Simulation summary

Q: What does harmonic transition-state theory on rev-vdW-DF2 give for the elementary step NH2NH* + * → NH2* + NH* on Ru(0001) (remark: this method missed its lab check on barriers)?
A: The 200 °C forward rate constant, log10(k/s⁻¹) is 8.3, the 300 °C forward rate constant, log10(k/s⁻¹) is 9.3, the 400 °C forward rate constant, log10(k/s⁻¹) is 9.9 and the log10(k_rev/s⁻¹) at 300 °C, per site at unit coverages is -5.8.

Q: What does harmonic transition-state theory on rev-vdW-DF2 give for the reaction N(CH3)2* → CH3NCH2* + H* on Si-terminated C49-TiSi2(021) (axes a < c < b) (remark: this method missed its lab check on barriers)?
A: The 200 °C forward rate constant, log10(k/s⁻¹) is -0.1, the 300 °C forward rate constant, log10(k/s⁻¹) is 2.2, the 400 °C forward rate constant, log10(k/s⁻¹) is 3.8 and the log10(k_rev/s⁻¹) at 300 °C, per site at unit coverages is 4.1.

Q: What does harmonic transition-state theory on rev-vdW-DF2 give for the reaction SiClI3* → SiClI2* + I* on Si-terminated NiSi2(111) (remark: this method missed its lab check on barriers)?
A: The 200 °C forward rate constant, log10(k/s⁻¹) is 10.3, the 300 °C forward rate constant, log10(k/s⁻¹) is 10.8, the 400 °C forward rate constant, log10(k/s⁻¹) is 11.2, the log10(k_rev/s⁻¹) at 300 °C, per site at unit coverages is -0.5 and the log10 of the reactive sticking coefficient at 300 °C is -0.9.

Q: What does harmonic transition-state theory on r2SCAN+rVV10//rev-vdW-DF2 give for the reaction Al(C2H5)(Cp)* → Al(Cp)* + C2H5* on Al-terminated Al3Ta(110) (remark: the same calculation in rev-vdW-DF2 missed its lab check on barriers; no saddle was found on the path)?
A: The 200 °C forward rate constant, log10(k/s⁻¹) is 10.6, the 300 °C forward rate constant, log10(k/s⁻¹) is 11.0, the 400 °C forward rate constant, log10(k/s⁻¹) is 11.4 and the log10(k_rev/s⁻¹) at 300 °C, per site at unit coverages is 13.0.

Task: estimate the harmonic transition-state theory on optB88-vdW//rev-vdW-DF2 result for the loss of one N(CH3)2 ligand from Al(N(CH3)2)2F* to form Al(N(CH3)2)F* and N(CH3)2* on aluminum-terminated Al3Ti(110) (remark: the same calculation in rev-vdW-DF2 missed its lab check on barriers).
Answer: 200 °C forward rate constant, log10(k/s⁻¹) 3.9, 300 °C forward rate constant, log10(k/s⁻¹) 5.6, 400 °C forward rate constant, log10(k/s⁻¹) 6.7, log10(k_rev/s⁻¹) at 300 °C, per site at unit coverages 6.1 and log10 of the reactive sticking coefficient at 300 °C 0.0

Task: estimate the harmonic transition-state theory on rev-vdW-DF2 result for the ligand dissociation step (cyclo[C(CH2)CHCHCHCH])Rh(CHD)(ad) → cyclo[C(CH2)CHCHCHCH](ad) + Rh(CHD)(ad) on the (111) facet of Rh (chd: 1,3-cyclohexadiene) (remark: this method missed its lab check on barriers; no saddle, as the path falls straight to the products).
Answer: 200 °C forward rate constant, log10(k/s⁻¹) 10.7, 300 °C forward rate constant, log10(k/s⁻¹) 11.1, 400 °C forward rate constant, log10(k/s⁻¹) 11.3 and log10(k_rev/s⁻¹) at 300 °C, per site at unit coverages 7.8

Task: estimate the harmonic transition-state theory on optB88-vdW//rev-vdW-DF2 result for Al(CH3)F2* → Al(CH3)F* + F* on Mo(111) (remark: the same calculation in rev-vdW-DF2 missed its lab check on barriers).
Answer: 200 °C forward rate constant, log10(k/s⁻¹) 4.3, 300 °C forward rate constant, log10(k/s⁻¹) 5.8, 400 °C forward rate constant, log10(k/s⁻¹) 6.9, log10(k_rev/s⁻¹) at 300 °C, per site at unit coverages 10.2 and log10 of the reactive sticking coefficient at 300 °C 0.0

Task: estimate the harmonic transition-state theory on r2SCAN+rVV10//rev-vdW-DF2 result for the reaction Ta(CO)* → Ta* + CO* on N-terminated ε-TaN(10-11) (remark: the same calculation in rev-vdW-DF2 missed its lab check on barriers).
Answer: 200 °C forward rate constant, log10(k/s⁻¹) -0.8, 300 °C forward rate constant, log10(k/s⁻¹) 1.7 and 400 °C forward rate constant, log10(k/s⁻¹) 3.6